crystal; case; functional; remark; C_Q (e²qQ/h) of ¹⁷O [MHz]
low-density amorphous InGaZnO₄ (4.75 g/cm³); O atom (bonded to 1 In, 1 Ga and 1 Zn at 1.85 to 2.05 Å), defect-free, quenched sample 6; r2SCAN with semicore states; "such values missed their lab check; a learned potential made the glass"; 5.08
amorphous Ga2O3; O atom (bonded to 3 Ga at 1.84 to 1.95 Å), defect-free, quenched sample 1; HSE06 on r2SCAN geometries; "such values missed their lab check; a learned potential made the glass"; 5.78
amorphous In2O3; "O atom (bonded to 3 In; 3.20 Å from the defect) at interstitial H (charge +1; as a hydroxyl; nearest metals In at 2.5 Å, In at 2.5 Å, In at 2.6 Å, In at 2.7 Å and In at 2.8 Å)"; LAK on r2SCAN geometries; "such values missed their lab check; a learned potential made the glass"; 4.07
amorphous In-Zn oxide (In:Zn = 2:1); "O atom (bonded to 3 In; 3.28 Å from the defect) at an O vacancy holding one H (charge +1; as H on metal; the missing O was bonded to 3 In; nearest metals In at 2.0 Å, In at 2.1 Å, In at 2.8 Å, In at 3.3 Å and In at 3.7 Å)"; HSE06 on r2SCAN geometries; "such values missed their lab check; a learned potential made the glass"; 4.52